First-principles data

Q: What does r²SCAN-D4//ωB97X-D3(BJ) give for F-atom loss on electron ionization of gaseous S2F2 (products: SSF⁺ + F + 2 e⁻) (parent molecule: disulfur difluoride) (remark: not checked against measurements)?
A: The minimum energy thermochemically required for the reaction at 0 K is 12.49 eV.

Q: What does transition-state theory with Eckart tunneling on ωB97M-V//ωB97X-D3(BJ) give for the HfF3 + CH3F abstraction channel of the gas-phase HfF4 + CH3 reaction (remark: not checked against measurements; strong spin-orbit coupling is left out)?
A: The log10 k_HPL at 100 °C (k in cm³/molecule/s) is -41.4, the log10 k_HPL at 200 °C (k in cm³/molecule/s) is -35.2, the log10 k_HPL at 300 °C (k in cm³/molecule/s) is -31.1 and the log10 k_HPL at 400 °C (k in cm³/molecule/s) is -28.2.

Task: estimate the r²SCAN+rVV10//rev-vdW-DF2 result for the reaction 51/13 Al3Ta(s) + Ta(N(CH3)2)5(g) → 22/13 Al4C3(s) + 5 AlN(s) + 64/13 TaC(s) + 15 H2(g) (remark: this method missed its lab check, putting depositions too far uphill).
Answer: electronic reaction energy ΔEr -13.82 eV, reaction Gibbs energy at 200 °C with all gaseous species at partial pressures of 1 bar -24.52 eV, reaction Gibbs energy at 300 °C with all gaseous species at partial pressures of 1 bar -26.04 eV and reaction Gibbs energy at 400 °C with all gaseous species at partial pressures of 1 bar -27.60 eV

Task: estimate the rev-vdW-DF2 result for an adlayer of Cp on Mo(321) (1.11 nm² cell).
Answer: WF at 0.9 per nm² 3.99 eV, mean net charge per adsorbate from Bader analysis, coverage 0.9 per nm² -0.51 e, WF at 1.8 per nm² 3.66 eV, mean net charge per adsorbate from Bader analysis, coverage 1.8 per nm² -0.57 e, WF at 2.7 per nm² 3.48 eV and mean net charge per adsorbate from Bader analysis, coverage 2.7 per nm² -0.56 e